Calculated properties

wurtzite aluminium nitride, antimony substitutional on nitrogen, charge -1, spin 1/2, about Cs symmetry, nucleus: N with 4 Al at 1.86 to 1.93 Å, 1.93 Å from the atom with the most spin | HSE | isotropic hyperfine parameter A_iso of ¹⁴N: 26.1 MHz | nitrogen-14 anisotropic hyperfine parameter (A∥ − a)/2: 1.42 MHz | ¹⁴N quadrupole coupling constant e²qQ/h: -0.72 MHz | electric field gradient asymmetry parameter: 0.36 | local spin population from Voronoi analysis: 0.038 electrons | net s-electron spin within the atom's projector augmented-wave sphere: 0.008 electrons